Calculated properties

the reaction CH3N* → CH3* + N* on Ru(10-15)
functional: rev-vdW-DF2
dTS(C-N), breaking bond: 1.93 Å
magnitude of the imaginary vibrational wavenumber at the saddle point, slab kept rigid: 615 cm^-1
net Bader charge of the adsorbate at the transition state: -0.74 e
ZPE correction to Ea,fwd: -0.12 eV